Calculated properties

Calculations on LiNiCrO3 [C2/m] with r2SCAN+U yield an E<sub>form</sub> of -2.0 eV atom⁻¹.

Calculations on NiPoI<sub>6</sub> [R3] with r2SCAN+rVV10 yield an E<sub>form</sub> of -0.3 eV atom⁻¹.

With r2SCAN, we obtain for CdMgPbO<sub>4</sub> [Cmc2<sub>1</sub>] an E<sub>form</sub> of -1.6 eV atom⁻¹.

Calculations on GaCd<sub>4</sub>SbTe<sub>4</sub> [R3m] with r2SCAN+D3 yield an E<sub>form</sub> of -0.4 eV atom⁻¹.

With PBEsol, we obtain for LaB<sub>2</sub>O<sub>4</sub>Cl [C2] an E<sub>form</sub> of -2.8 eV atom⁻¹.

Calculations on Os<sub>4</sub>FeTi<sub>3</sub> [Im-3m] with r2SCAN yield an E<sub>form</sub> of -0.5 eV atom⁻¹.

With PBE, we obtain for Au<sub>2</sub>LuYb [Fm-3m] an E<sub>form</sub> of -0.8 eV atom⁻¹.

Calculations on K2CO3 [Pmmn] with r2SCAN yield an E<sub>form</sub> of -1.9 eV atom⁻¹. Experimentally, K2CO3 (P21/c) has a formation enthalpy of -1151 kJ/mol (298 K).